Computed values

Compound	Symmetry	System	Functional	Lattice thermal conductivity [W/(m K)]	Isotopically pure lattice thermal conductivity [W/(m K)]	Lattice thermal conductivity in 100 nm grains [W/(m K)]	Lattice thermal diffusivity [mm²/s]	Isochoric heat capacity [MJ/(m³ K)]	Heat capacity weighted anharmonic linewidth percent of frequency
Na2ZnSiO4	Pc	at 600 K	r²SCAN	2.7	2.7	2.2	0.89	3.02	6.0